## Al2Pt3La (Cmcm)
r2SCAN results
unscreened plasma energy of the conduction electrons: 3.68 eV
lowest unscreened intraband plasma energy over electric-field directions: 3.12 eV
lowest plasmon energy: 13.90 eV
plasmonic figure of merit −ε′/ε″ at 633 nm: 0.22
total solar absorptance of an opaque surface: 39 %
visible light transmittance of a 10 nm film: 29 %

## PtRh5Hf2 (Pbam)
r2SCAN results
unscreened plasma energy of the conduction electrons: 5.30 eV
lowest unscreened intraband plasma energy over electric-field directions: 5.15 eV
lowest plasmon energy: 10.27 eV
plasmonic figure of merit −ε′/ε″ at 633 nm: 0.41
total solar absorptance of an opaque surface: 40 %
visible light transmittance of a 10 nm film: 33 %

## In3Pt4Ba2 (Cmce)
r2SCAN results
unscreened plasma energy of the conduction electrons: 3.28 eV
lowest unscreened intraband plasma energy over electric-field directions: 3.15 eV
lowest plasmon energy: 11.86 eV
plasmonic figure of merit −ε′/ε″ at 633 nm: 0.21
total solar absorptance of an opaque surface: 40 %
visible light transmittance of a 10 nm film: 33 %

## Ir4SrSi3 (P4/mmm)
r2SCAN results
unscreened plasma energy of the conduction electrons: 4.93 eV
lowest unscreened intraband plasma energy over electric-field directions: 4.62 eV
lowest plasmon energy: 20.59 eV
total solar absorptance of an opaque surface: 44 %
visible light transmittance of a 10 nm film: 29 %
spectral extent of optical hyperbolicity: 0.00 eV

## Zn8Ag3La3 (Immm)
r2SCAN results
unscreened plasma energy of the conduction electrons: 3.44 eV
lowest unscreened intraband plasma energy over electric-field directions: 2.55 eV
lowest plasmon energy: 3.55 eV
transparency bandwidth above the plasmon resonance: 0.00 eV
plasmonic figure of merit −ε′/ε″ at 633 nm: 0.49
total solar absorptance of an opaque surface: 33 %

## Au3Pd4Sb (I4/mmm)
r2SCAN results
unscreened plasma energy of the conduction electrons: 5.42 eV
lowest unscreened intraband plasma energy over electric-field directions: 4.70 eV
plasmonic figure of merit −ε′/ε″ at 633 nm: 0.28
total solar absorptance of an opaque surface: 37 %
visible light transmittance of a 10 nm film: 26 %
spectral extent of optical hyperbolicity: 0.00 eV

## Au3Ba6N2 (I4/mmm)
r2SCAN results
unscreened plasma energy of the conduction electrons: 2.19 eV
lowest unscreened intraband plasma energy over electric-field directions: 1.70 eV
lowest plasmon energy: 7.21 eV
total solar absorptance of an opaque surface: 60 %
visible light transmittance of a 10 nm film: 59 %
spectral extent of optical hyperbolicity: 0.00 eV

## SnGa4Pd3Ba2 (P-4m2)
r2SCAN results
unscreened plasma energy of the conduction electrons: 3.81 eV
lowest unscreened intraband plasma energy over electric-field directions: 2.23 eV
lowest plasmon energy: 11.69 eV
plasmonic figure of merit −ε′/ε″ at 633 nm: 0.54
total solar absorptance of an opaque surface: 37 %
visible light transmittance of a 10 nm film: 31 %

## Rh6Mo5V (Immm)
r2SCAN results
unscreened plasma energy of the conduction electrons: 6.88 eV
lowest unscreened intraband plasma energy over electric-field directions: 6.70 eV
lowest plasmon energy: 9.95 eV
plasmonic figure of merit −ε′/ε″ at 633 nm: 0.11
total solar absorptance of an opaque surface: 31 %
visible light transmittance of a 10 nm film: 9 %

## RhAc2Si3 (Fmmm)
r2SCAN results
unscreened plasma energy of the conduction electrons: 2.00 eV
lowest unscreened intraband plasma energy over electric-field directions: 1.73 eV
lowest plasmon energy: 13.56 eV
total solar absorptance of an opaque surface: 52 %
visible light transmittance of a 10 nm film: 24 %
spectral extent of optical hyperbolicity: 0.00 eV

## Ga4Pt3MgLa2 (P-4m2)
r2SCAN results
unscreened plasma energy of the conduction electrons: 4.22 eV
lowest unscreened intraband plasma energy over electric-field directions: 2.46 eV
lowest plasmon energy: 13.80 eV
plasmonic figure of merit −ε′/ε″ at 633 nm: 0.40
total solar absorptance of an opaque surface: 39 %
visible light transmittance of a 10 nm film: 33 %

## Ga7Ag5Y (Imm2)
r2SCAN results
unscreened plasma energy of the conduction electrons: 4.64 eV
lowest unscreened intraband plasma energy over electric-field directions: 4.57 eV
lowest plasmon energy: 12.92 eV
plasmonic figure of merit −ε′/ε″ at 633 nm: 0.59
total solar absorptance of an opaque surface: 29 %
visible light transmittance of a 10 nm film: 17 %